compound	symmetry	system	functional	remark	surface formation energy [J/m^2]
tetragonal Hf5Hg3(103)	P4/mmm, #123	-	DFT-r2SCAN	-	1.72
Li5GaGe2O8	Cc	(10-1) surface	DFT-r2SCAN	-	1.10
C54 TiSi2	Fddd	(311) surface	DFT-PBEsol	-	2.00
tetragonal Hf2Al(112)	I4/mcm, #140	-	DFT-PBEsol	-	1.97
triclinic In2SiS3(1-10)	P-1, #2	-	r2SCAN+rVV10	-	0.24
rhombohedral manganese orthotellurate(11-23)	R-3, #148	-	r2SCAN+U	may be polar	0.94
hexagonal Zr5Sb3S(21-32)	P6_3/mcm, #193	-	r2SCAN+rVV10	-	1.39
tetragonal MgHgZn2Se4(001)	I-42m, #121	-	DFT-r2SCAN	-	0.51
hexagonal NbMnSi(11-21)	P-62m, #189	-	DFT-r2SCAN	-	2.23
rhombohedral Nb4Au(0001)	R-3m, #166	-	DFT-r2SCAN	-	1.96
tetragonal AgZn2InTe4(102)	I-4, #82	-	r2SCAN+rVV10	-	0.42
YAl3N4	Cm	(11-1) surface	DFT-r2SCAN	-	1.44
monoclinic Ag16AuSn7Te8S16(010)	Cm, #8	-	r2SCAN+rVV10	-	0.43
tetragonal Cu4FeSe4(112)	I-42m, #121	-	DFT-r2SCAN	-	0.40
orthorhombic ordered W0.5Mo0.5C(103)	Pmm2, #25	-	DFT-r2SCAN	-	3.68
orthorhombic Mg2GaAsN4(010)	Pmn2_1, #31	-	DFT-r2SCAN	-	1.45
monoclinic Ag2HgGeTe2Se2(001)	C2, #5	-	r2SCAN+rVV10	-	0.36
ZrMoMn	Imma	(103) surface	DFT-r2SCAN	-	2.32
TlBi4Cu3W8O32	P-1	(013) surface	DFT-r2SCAN	-	0.41
monoclinic Lu7Y8VO16(O2)8(001)	Cm, #8	-	DFT-r2SCAN	may be polar	0.83
trigonal NaCaAlF6(02-21)	P321, #150	-	DFT-r2SCAN	perhaps lowered by a distortion	0.70
cubic ReTeSe(100)	F-43m, #216	-	DFT-r2SCAN	-	0.55
cubic Nb3Sb(111)	Pm-3n, #223	-	DFT-r2SCAN	-	2.16
cubic Pb2Lu2O7(210)	Fd-3m, #227	-	DFT-r2SCAN	may be polar	1.21